DFT results

Within PET-MAD-S 1.6 (machine-learned potential), AlPb3 (Pm-3m, no. 221) (remark: doubtful: the cell and its end members may not have kept one structure) is found to have a mixing energy relative to Pb and Al in the Fm-3m structure of 234.3 meV/atom.
The (100) surface of Pt2GeSi (Pmn21) (7.3 Å film) was studied in DFT-PBE, where its average DOS within approximately ±0.2 eV of the Fermi level equals 0.431 states/eV per atom.
A film, in (100) orientation, of ZrO2 (thickness of about 8 Å, with substitution of the outermost O by Se) was studied in DFT-PBEsol (remark: doubtful: the cells may differ in a second way, such as a distortion that only some of them made, so their differences needn't come from the stated change), where its VBM depth below vacuum equals 6.44 eV.
A sheet of SbI3 was studied in PET-OMat-S (machine-learned potential), where its E_form equals -0.51 eV atom⁻¹.